N₂ScTi [R3̄m] by r2SCAN+DMFT at 600 K with no U on the anions → weight of the conductivity under 0.5 eV by DMFT, as a share of the bands' 97 %, daylight transmittance of a metal's 10 nm film by DMFT 75 %, solar absorptance of a flat surface by DMFT 44.6 %, absorption coefficient at 5000 nm by DMFT 55.0 per μm, reflectance at 5000 nm by DMFT 96 %, paramagnet's gap in DMFT's optics 0.0 eV
y-O₇Si₂Y₂, (101) face by r2SCAN → surface energy 1.10 J/m²
GaSe₂Ta₄Te₆ [Imm2] by HSE06 → theoretical band gap 0.59 eV
Ag₂CdSSiTe₃ [P1] by r2SCAN with independent particles and HSE06's gap, where absorption reaches 1 per μm → photon energy at which absorption reaches 1 per μm 1.96 eV
PTe₂Ti₂ [R3̄m] by r2SCAN+rVV10 → energy of formation -1.04 eV per atom
CoGeLa [P4/nmm] by r2SCAN+DMFT at 600 K with a fixed double counting, paramagnetic, from the conductivity under 0.5 eV → plasma energy of the conductivity under 0.5 eV by DMFT 3.11 eV
reidite (ZrSiO4) [I41/a] by r2SCAN+rVV10 → shear modulus 118 GPa, Young's modulus 306 GPa [measured: ZrSiO4 (phase not stated): shear modulus = 109 GPa (isotropic average); ZrSiO4 (zircon, I41/amd): Young's modulus = 206 GPa]
PrCu2Si2 [I4/mmm] by r2SCAN+rVV10 → ratio of the second-greatest to the greatest of the three principal plasma energies 0.98, share of sunlight that a flat surface absorbs 46 %, transmittance of daylight through a film 10 nm thick 27 %, plasmonic quality −ε1/ε2 at 633 nm 0.00, reflectance at 633 nm 53 %, contrast of the reflectance between polarisations at 633 nm 2 points